First-principles data

- wurtzite GaN [No. 186], Mn substitutional on Ga complexed with a Ga vacancy, charge +2, spin 5/2, about Cs symmetry, nucleus: Ga with 4 N at 1.93 to 1.95 Å, 5.17 Å from the atom with the most spin: DD-PBE0 on HSE06 geometries (remark: a state with opposed spins is lower; the ground state is unsure) quadrupole coupling eQVzz/h of ⁶⁹Ga 11.0 MHz, net spin on the atom (in its Voronoi cell) -0.004 electrons